ZrPtSe4, sheet; GFN1-xTB (tight binding) (remark: doubtful: the cell and its end members may not have kept one structure); energy of mixing from PtSe2 and ZrSe2 as such sheets -139.7 meV/atom